| Compound | Symmetry | Case | Functional | Surface energy [J m⁻²] |
|---|---|---|---|---|
| Hf4MoPd3(110) slab | P4/mmm | 6.9 Å thick film | DFT-PBEsol | 1.95 |
| ZrMn2P2(100) slab | I4/mmm | 5.7 Å thick film | MACE-MPA-0 (machine-learned potential) | 1.80 |